Simulation summary

Within rev-vdW-DF2, rhombohedral WMoS3Se [R3m] (-3% biaxial strain in the (0001) plane) is found to have an εzz (z normal to the (0001) plane) of 1.862 %.

cubic LiPb2O6I [Fm-3m] was studied in TPSS, where its calculated minimum direct band gap equals 2.475 eV.